First-principles data

At the r²SCAN+rVV10 level, K3ErCl6 (space group P2_1/c, #14) shows a bulk elastic modulus of 20 GPa.
According to r2SCAN, LaNiB4 (space group I4/mmm, #139) has a bulk elastic modulus of 181 GPa.
According to r2SCAN, BaSrGe (space group Pnma) has a bulk elastic modulus of 28 GPa.
At the r²SCAN+U level, Cu2MgMn3O8 (space group P4332) shows a bulk elastic modulus of 168 GPa.
According to r2SCAN, La3CuN3 (space group P4/mmm, #123) has a bulk elastic modulus of 122 GPa.
According to r2SCAN, Sr2Ru2Si2C (space group C2/m, #12) has a bulk elastic modulus of 71 GPa.
At the r²SCAN+U level, NiGaBO4 (space group Cmcm, #63) shows a bulk elastic modulus of 202 GPa.
At the r2SCAN level, NASICON-type calcium zirconium phosphate shows a bulk elastic modulus of 93 GPa.
At the r²SCAN+U level, Sr3HfV2O9 (space group C2, #5) shows a bulk elastic modulus of 167 GPa.
According to r2SCAN, TaWCr4 (space group F-43m) has a bulk elastic modulus of 276 GPa.
At the r2SCAN level, Mn2ZnGa2 (space group C2/m) shows a bulk elastic modulus of 72 GPa.
According to r2SCAN, NbGa (space group I4_1/amd, #141) has a bulk elastic modulus of 168 GPa.
At the r2SCAN level, Ti2Fe12P7 (space group P-6, #174) shows a bulk elastic modulus of 180 GPa.
According to r2SCAN, NbIrZn (space group P-62m, #189) has a bulk elastic modulus of 220 GPa.
At the r2SCAN level, Mn2WSe4 (space group P1, #1) shows a bulk elastic modulus of 34 GPa.
At the r²SCAN+rVV10 level, NbSiSe (space group P4/nmm, #129) shows a bulk elastic modulus of 67 GPa.
According to r2SCAN, LaMg2VN4 (space group Pmn21) has a bulk elastic modulus of 123 GPa.
At the r2SCAN level, BaPtSi (space group P213) shows a bulk elastic modulus of 81 GPa.
According to r²SCAN+rVV10, InSnBi (space group R3m) has a bulk elastic modulus of 33 GPa.
According to r²SCAN+rVV10, La3SbS2 (space group Immm, #71) has a bulk elastic modulus of 73 GPa.
At the r2SCAN level, Sr2CuAl2 (space group Immm, #71) shows a bulk elastic modulus of 37 GPa.
At the r²SCAN+U level, Mg2CoNb2O8 (space group C2/c, #15) shows a bulk elastic modulus of 153 GPa.
At the r2SCAN level, Ti10Sn6B (space group P-31m, #162) shows a bulk elastic modulus of 117 GPa.
At the r2SCAN level, CoNiAs4 (space group P2/m, #10) shows a bulk elastic modulus of 133 GPa.
According to r2SCAN, NaGaSiO4 (space group P6_3, #173) has a bulk elastic modulus of 54 GPa.
According to r2SCAN, ordered ScIn0.2Ga0.8 (space group P4/mmm, #123) has a bulk elastic modulus of 80 GPa.
According to r2SCAN, V2CoAl (space group I4/mmm) has a bulk elastic modulus of 181 GPa.
At the r2SCAN level, ScFe2BP (space group I4mm, #107) shows a bulk elastic modulus of 152 GPa.
According to r²SCAN+rVV10, AuSbSe3 (space group C2/m) has a bulk elastic modulus of 27 GPa.
At the r2SCAN level, FePd8Al2 (space group C2/m) shows a bulk elastic modulus of 172 GPa.
According to r2SCAN, Mg4Ag2In5 (space group P2/m, #10) has a bulk elastic modulus of 54 GPa.
At the r2SCAN level, Ca3CuSi3 (space group C2/m, #12) shows a bulk elastic modulus of 57 GPa.